First-principles data

With r²SCAN+rVV10, we obtain for MgAl₃NOF₁₂ [Pmm2, No. 25] a magnetization M of 0.00 Bohr magnetons per atom.